Simulation summary

Cu3SbTe4 (Pm-3m, #221); revPBE (remark: doubtful); DOS within ~0.2 eV of E_F 0.552 states/eV per atom
Rb6ClBr5 (C2/m, #12); SevenNet-l3i5 (machine-learned potential); formation energy from the elements -1.8 eV/atom
tantalum telluride TaTe2, two-dimensional structure; DFT-PBEsol; lowest ω_opt(Γ) (< 0 if imaginary) 108.8 cm-1
ordered W0.25Mo0.75S1.5Se0.5 (Cm, #8); r²SCAN+D3(BJ); cell volume per atom 19 Å3/atom
sodium strontium manganese arsenide NaSr2MnAs3 (Cm, #8); DFT-PBE; cell parameter a 13.83 angstrom; cell length b 9.268 angstrom; c-axis lattice parameter 11.85 angstrom; interaxial angle β in the conventional cell 106.4 °
Co-Ag compound CoAg3 (Pmm2, #25), uniaxial strain ∥ [100]: +1.5%; PW91; calculated energy gap 0.0 eV
ordered MoS1.25Se0.75 (Pm, #6), (001) plane strained biaxially by -0.8%; PBE+D3(BJ); cell volume per atom 18 Å3/atom
ordered Mg0.5Zn0.5HfO3 (R3, #146); DFT-PBEsol; cell volume per atom 11 Å3/atom